trigonal In$_2$Zn$_2$YLa (space group P$\bar{3}$m1)
functional: r²SCAN
reflectivity (450 nm): 41 %
reflectivity (550 nm): 49 %
reflectivity (633 nm): 52 %
reflectivity (650 nm): 51 %